Computed values

When the gas-phase reaction Zr(tBu)(OMe)3 → ZrH(OMe)3 + Me2C=CH2 is calculated with r2SCAN-D4//PBE0-D3(BJ) (remark: not checked against measurements), the reaction enthalpy change, ΔH$_{rxn}$ (298 K) is 97.8 kJ mol⁻¹.

We ran RPBE on r2SCAN geometries on interstitial Ge diffusion in NTi$_{2}$ (P4$_{2}$/mnm) (remark: not checked against measurements; a lower, disordered structure isn't counted) and found that its migration energy along [001] is 0.21 eV, its activation energy for migration in three dimensions is 2.48 eV, its solution energy at the highest saddle point, relative to bulk Ge is 3.71 eV, its energy of the true interstitial relative to the lowest-energy configuration, in which it occupies a host site is 0.00 eV and its activation energy for migration as a true interstitial, with no stop on a host atom's site is 0.21 eV.